At the MACE-MPA-0 (machine-learned potential) level, monoclinic CoSbTe (space group P2<sub>1</sub>/c, no. 14) shows an elastic Debye temperature of 321.1 K.
At the HISS level, monoclinic Rh<sub>3</sub>Pt<sub>7</sub> (space group C2/m, no. 12) shows a calculated band gap of 0.0 eV.
According to r²SCAN+SOC, a (001)-oriented orthorhombic V<sub>11</sub>Ir surface (space group Immm, no. 71) (6.2 Å thick) has a density of states within about 0.2 eV of the Fermi level of 1.362 states/eV per atom.
According to v2-sregTM, a neutral vanadium-on-P antisite in triclinic VP<sub>2</sub>O<sub>7</sub> (space group P1, no. 1) (40-site supercell) has a net spin moment of the cell of 4.045 μB and a largest spin moment on one atom of 0.977 μB.